{"formula": "Ge-centred dangling bond with Si₂Ge back-bonds near the SiO2/Si0.25Ge0.75(001) interface with Si0.25Ge0.75 at its own relaxed lattice constant", "case": "within Si0.25Ge0.75, 0.9 Å from interface no. 1", "xc": "DFT-HSE06", "remark": "one site in one model; this method failed its lab check on Si and SiC", "transition level above valence band of Si0.25Ge0.75 (0/-1) [eV]": 0.22, "transition level below conduction band of Si0.25Ge0.75 (0/-1) [eV]": 0.61, "transition level above valence band of amorphous SiO2 (0/-1) [eV]": 4.57, "transition level below conduction band of amorphous SiO2 (0/-1) [eV]": 2.90}